DFT results

Compound  Space group  System  Theory  Remark  Result
GeO6Si2  C222  -  DFT (PBEsol)  -  longest O bond length in the first coordination shell 1.749 Å
TiO2-II  Pbcn  -0.75% biaxial strain in the (100) plane  DFT (PBE)  -  longest O bond length in the first coordination shell 2.118 Å; strain perpendicular to the (100) plane 0.763 %
ordered Hf0.5Zr0.5O2  Pc  biaxially strained by +1% in the (001) plane  DFT (PBEsol)  -  longest O bond length in the first coordination shell 2.259 Å; strain perpendicular to the (001) plane -0.699 %
ordered Sr0.5Ca0.5ZrO3  Imm2  under 10 GPa pressure  DFT-LDA  -  longest O bond length in the first coordination shell 2.262 Å; relative volume change -5.088 %
Rb2TeO3 (rubidium tellurite)  C2/m  biaxially strained by -2% in the (010) plane  DFT (PBEsol)  -  longest O bond length in the first coordination shell 1.873 Å; strain perpendicular to the (010) plane 1.497 %
Sn3GeO4  Cm  -1% uniaxial strain along [001]  rev-vdW-DF2  -  longest O bond length in the first coordination shell 2.278 Å; mean transverse strain ε_trans 0.092 %
SrCuO2  Cmcm  -1% biaxial strain in the (001) plane  DFT (PBE)  -  longest O bond length in the first coordination shell 2.010 Å
LaYO3 (lanthanum yttrium oxide)  C2/m  biaxially strained by -3% in the (001) plane  r2SCAN meta-GGA  -  longest O bond length in the first coordination shell 2.983 Å; strain perpendicular to the (001) plane 1.587 %
CuSeO4 (copper selenate)  Cmcm  -1.5% [100] uniaxial strain  DFT (PBEsol)  -  longest O bond length in the first coordination shell 1.702 Å; mean transverse strain ε_trans 0.616 %
Zr3N2O3  Cmcm  +2.4% biaxial strain in the (001) plane  DFT (PBE)  -  longest O bond length in the first coordination shell 2.334 Å; strain perpendicular to the (001) plane -1.490 %
O6Pb2SnTi  Pmm2  biaxially strained by -2.4% in the (001) plane  DFT (PBEsol)  doubtful  longest O bond length in the first coordination shell 2.423 Å
GeO16TiZr6  C2  biaxially strained by -3.6% in the (001) plane  r2SCAN meta-GGA  -  longest O bond length in the first coordination shell 2.250 Å; strain perpendicular to the (001) plane 5.314 %
MgSnO2  Pm  at 7.5 GPa  PBE+D3(BJ)  -  longest O bond length in the first coordination shell 2.279 Å; relative volume change -12.44 %
MnCoW2O8  P2  -1.5% uniaxial strain along [001]  DFT (PBEsol)  -  longest O bond length in the first coordination shell 2.130 Å; mean transverse strain ε_trans 0.479 %
ordered Sn0.5Si0.5O2  Cmmm  biaxially strained by -3% in the (100) plane  DFT (PBEsol)  -  longest O bond length in the first coordination shell 2.219 Å; strain perpendicular to the (100) plane 1.482 %
BaSrTi2O6  Amm2  +1.2% biaxial strain in the (001) plane  DFT (PBEsol)  -  longest O bond length in the first coordination shell 2.086 Å; strain perpendicular to the (001) plane -0.650 %